Task: estimate the DFT (r2SCAN) result for a Zn atom (bonded to 4 O; to 5 O without the defect; 2.41 Å from the defect) at interstitial H (charge -1; as a hydroxyl; nearest metals Zn at 2.4 Å, Zn at 2.4 Å, Zn at 2.4 Å, Zn at 2.9 Å and Zn at 3.0 Å) in InGaZnO$_4$ with an amorphous structure (remark: not checked against measurements; a learned potential made the glass; metals trap two of the electrons, and in HSE06 such forms are almost never as stable as charge +1; includes a lasting rearrangement of the glass; without the cell's charged background, about 0.2 eV higher per unit of positive charge; with the core hole its sign may differ).
Answer: initial-state Zn 1s core-level binding energy shift relative to the Zn average in the defect-free film 0.00 eV and initial-state Zn 1s core-level binding energy shift relative to the same atom in the defect-free structure -0.17 eV